Calculated properties

compound, space group, case, method, remark, result
HgAgSbS₃, Cc, -, r2SCAN meta-GGA, -, hole effective mass (harmonic mean over directions) 0.765 mₑ
TiZrLi₄Si₂O₁₀, P4mm, biaxially strained by +1.2% in the (001) plane, RPBE, -, hole effective mass (harmonic mean over directions) 1.587 mₑ
Ti₂GeO₆, C2, -, DFT (PBE), doubtful, hole effective mass (harmonic mean over directions) 2.696 mₑ
InGaO3, R32, -1.5% biaxial strain in the (0001) plane, PBE+D3(BJ), doubtful, hole effective mass (harmonic mean over directions) 2.341 mₑ
Mo₃WS₈, Imm2, "uniaxial strain ∥ [100]: +1.5%, transverse dimensions constant", PBE+D3(BJ), -, hole effective mass (harmonic mean over directions) 0.668 mₑ; strain-induced change in total energy 2.575 meV/atom; stress along the uniaxial loading direction (positive for tension) 3.353 GPa
In₃Sc₄N₇, C2/m, -, r2SCAN meta-GGA, doubtful, hole effective mass (harmonic mean over directions) 0.696 mₑ
alumina, R3m, +2.4% [0001] uniaxial strain, PBE+D4, -, hole effective mass (harmonic mean over directions) 0.772 mₑ; strain-induced change in total energy 5.795 meV/atom; stress along the uniaxial loading direction (positive for tension) 8.378 GPa
SnSiO4, C2, -, DFT-LDA, -, hole effective mass (harmonic mean over directions) 1.958 mₑ
AlInO₃, P6₃/mmc, -, r²SCAN+rVV10, -, hole effective mass (harmonic mean over directions) 1.473 mₑ
monoclinic tungsten trioxide, P2₁/c, biaxially strained by -2% in the (001) plane, DFT (PBEsol), doubtful, hole effective mass (harmonic mean over directions) 1.769 mₑ
SnSiGeO6, P1, -4.5% biaxial strain in the (001) plane, r2SCAN meta-GGA, doubtful, hole effective mass (harmonic mean over directions) 6.536 mₑ
In₂LiNaSe₄, C222₁, -, DFT (PBEsol), -, hole effective mass (harmonic mean over directions) 0.570 mₑ
W2MoO9, P-3m1, +1.6% uniaxial strain along [0001], DFT (PBEsol), doubtful: the gap is so narrow that the bands may be inverted, hole effective mass (harmonic mean over directions) 1.687 mₑ
Zn₂LiNa₃S₄, Imm2, -, DFT (PBEsol), doubtful, hole effective mass (harmonic mean over directions) 1.125 mₑ
GeZr₂O₆, C2, -, mBJ, doubtful, hole effective mass (harmonic mean over directions) 6.088 mₑ
SnGe₄Si₇, Cm, +0.75% [010] uniaxial strain, DFT-LDA, -, hole effective mass (harmonic mean over directions) 0.152 mₑ